DFT results

GeSiSe<sub>3</sub> (#12)
functional: r2SCAN+rVV10
total magnetic moment per atom: 0.00 Bohr magnetons per atom

AgAlGeTe<sub>4</sub> (#82), temperature: 300
functional: r2SCAN+rVV10
κ<sub>L</sub> along the highest-κ direction at 300 K (r2SCAN, BTE): 2.57 W m⁻¹ K⁻¹
mean κ<sub>lat</sub> at 300 K with no phonon–isotope scattering (r2SCAN phonon BTE): 2.54 W m⁻¹ K⁻¹
four-phonon scattering fraction for heat-carrying modes at 300 K from the Boltzmann transport equation with r2SCAN: 13.0 %
Λ<sub>50</sub> at 300 K (phonon BTE, r2SCAN): 62.8 nm
lattice thermal conductivity along the a axis at 300 K from the Boltzmann transport equation with r2SCAN: 2.48 W m⁻¹ K⁻¹
lattice thermal conductivity along the b axis at 300 K (BTE, r2SCAN): 2.48 W m⁻¹ K⁻¹

BaCu<sub>2</sub>O<sub>4</sub> (#12), temperature: 300
functional: HSE06
phonon thermal conductivity in the direction of highest conductivity at 300 K from HSE06 Boltzmann transport calculations: 24.57 W m⁻¹ K⁻¹
HSE06-BTE average κ<sub>lat</sub> at 300 K with no isotope scattering: 9.66 W m⁻¹ K⁻¹
relative weight of the four-phonon channel in the scattering of phonons that carry heat, from HSE06-based Boltzmann transport at 300 K: 14.6 %
phonon mean free path at which the normalized cumulative κ<sub>L</sub> reaches 0.5 (BTE with HSE06, T = 300 K): 13.0 nm
phonon thermal conductivity along a at 300 K from the BTE with HSE06 force constants: 1.54 W m⁻¹ K⁻¹
HSE06-BTE κ<sub>l</sub> ∥ b at 300 K: 24.57 W m⁻¹ K⁻¹

SmNiB4 (Cmmm), (112) surface, no spin
functional: r2SCAN
surface energy per unit area: 2.19 J/m2

Tl<sub>2</sub>Pb<sub>2</sub>O<sub>3</sub> (#14), temperature: 300
functional: Boltzmann equation in PET-MAD, on a structure that the potential relaxed and DFT didn't
isotropic average of the lattice thermal conductivity κ<sub>l</sub> at 300 K from MLP-based BTE calculations: 0.62 W m⁻¹ K⁻¹
κ<sub>ph</sub> at 300 K along the most thermally conductive direction, from the BTE using a machine learning potential (MLP): 0.86 W m⁻¹ K⁻¹
phonon thermal conductivity κ<sub>ph</sub> in the direction where it is lowest, from the Boltzmann equation with an ML potential at 300 K: 0.39 W m⁻¹ K⁻¹
lattice thermal conductivity anisotropy ratio κ<sub>max</sub>/κ<sub>min</sub> at 300 K (BTE, machine-learned potential): 2.21
average isotopically pure lattice thermal conductivity at 300 K (BTE, machine-learning potential): 0.62 W m⁻¹ K⁻¹
avg. phonon linewidth/frequency (300 K, BTE, ML potential): 7.86 %

HgSeS (#198)
functional: r2SCAN+rVV10
mean atomic volume: 23.6 Å³/atom

CaHf<sub>3</sub>S<sub>6</sub> (#148)
functional: r2SCAN+rVV10
mean atomic volume: 22.8 Å³/atom

Li2CdCl4 (P4122), temperature: 600, bands: hse06, carriers: electrons, doping: 19
functional: AMSET without the carriers' screening of phonons (r2SCAN's bands fitted to HSE06's, with spin-orbit coupling)
S (AMSET, n<sub>e</sub> = 10¹⁹ cm⁻³, T = 600 K): -296 uV/K

Cu<sub>7</sub>Hg<sub>6</sub> (#217)
functional: r2SCAN
calculated bandgap energy: 0.00 eV

NiReO<sub>4</sub> (#13)
functional: r2SCAN
incompressibility: 174 GPa

hexagonal disilver oxide (#164)
functional: r2SCAN+rVV10
incompressibility: 118 GPa

MgAl<sub>2</sub>SiP<sub>4</sub> (#7)
functional: r2SCAN
rigidity modulus: 43 GPa
elastic modulus (E): 111 GPa